DFT results

At the r²SCAN level, an antimony-for-tellurium substitution (Sb_Te) (next to 2 Mo and 1 W) in a sheet of WMoTe4 (1 out of 24) shows a lattice parameter a of 3.557 Å, a unit-cell edge length b of 6.162 Å, a vertical distance between the top and bottom atoms of 3.712 Å, an avg. dopant–NN distance (3 neighbors) of 2.771 Å and a relative change in area per atom of -0.293 %. At the PBE+D3(BJ) level, a sheet of In2SeS (R3m) (4 layers) shows a calculated E_g^dir of 0.741 eV. According to PBEsol, PaPt3 (P6_3/mmc, no. 194) has an elastic stiffness c33 of 314.0 GPa, an elastic stiffness c44 of 40.90 GPa, a ν (Hill average) of 0.369, a polycrystalline longitudinal sound velocity of 4.068 km s⁻¹, a transverse acoustic velocity v_T in polycrystalline form of 1.854 km s⁻¹ and a θ_D from elastic constants of 239.3 K. At the vdW-DF-cx level, a sheet of Ga2TeS shows an electron affinity χ of 4.01 eV. According to PBEsol, a nanosheet of Al2SeS has a lattice parameter a of 3.629 Å and a vertical distance between the top and bottom atoms of 4.837 Å. At the PBEsol level, IrNiSi2 (Pmm2, no. 25) shows a density of states within about 0.2 eV of the Fermi energy of 0.286 states/eV per atom and a ⟨v_F⟩ of 5.420 10⁵ m/s. At the LDA level, a neutral O vacancy (next to 2 Si) in bridgmanite (MgSiO3) (Pnma) (40-atom cell) shows an average outward relaxation of the first-neighbor shell around the defect of -0.033 Å and a largest displacement magnitude among host-lattice atoms of 0.108 Å. At the LDA level, a (100) slab of TaWMo (Fmm2, no. 42) (d_slab = 4.7 Å) shows an average nearest-neighbor distance ⟨d_NN⟩ of 2.518 Å, a film thickness (nucleus to nucleus) of 2.981 Å and a closest atom–atom distance of 2.471 Å.